Simulation summary

CH$_{2}$ adsorbed on Si-terminated PtSi(011) (axes b < a < c) with 15.8 Si per nm² adsorbed beforehand, lateral cell area: 1.58 nm² by rev-vdW-DF2 (remark: the search may have missed a lower arrangement of the layer) => shortest C-Si distance (adsorbate C, surface Si) 1.91 Å, d(C–H) in the adsorbate 1.10 Å
CH3C(CH3)CH3 adsorbed on Si-terminated tetragonal WSi2(112) precovered with 14.5 Si per nm², 1.24 nm² cell by rev-vdW-DF2 (remark: the surface itself rearranges; the layer rearranges into a lower form than its reference; an adsorbed state may be short-lived; the search may have missed a lower arrangement of the layer) => shortest C-Si distance (adsorbate C, surface Si) 1.93 Å, longest carbon-carbon bond length in the adsorbate 1.54 Å